| formula | space group | system | functional | result |
|---|---|---|---|---|
| Ru4IrCo | P3m1, No. 156 | -1.6% uniaxial strain along [11-20] | PET-OMat-S (machine-learned potential) | E(ε) − E(0) 4.730 meV/atom; σ (uniaxial, tension positive) -7.266 GPa |
| Cu3Se2 | R32, No. 155 | +2.4% biaxial strain in the (0001) plane | PET-OMAD-S (machine-learned potential) | E(ε) − E(0) 4.726 meV/atom; mean in-plane normal stress in the tension-positive convention 1.979 GPa |
| Fe2In3 | P-3m1, No. 164 | -1% biaxial strain in the (0001) plane | PET-OMat-S (machine-learned potential) | E(ε) − E(0) 2.145 meV/atom; mean in-plane normal stress in the tension-positive convention -1.816 GPa |
| Ag2CoSiTe4 | I-42m, No. 121 | +2.4% biaxial strain in the (001) plane, other dimensions held | PET-OMat-S (machine-learned potential) | E(ε) − E(0) 9.737 meV/atom; mean in-plane normal stress in the tension-positive convention 2.114 GPa |